| Compound | Space group | Method | DOS near E_F (about ±0.2 eV) [states/eV per atom] |
|---|---|---|---|
| Zr2N2Te | P-3m1, No. 164 | r²SCAN | 0.109 |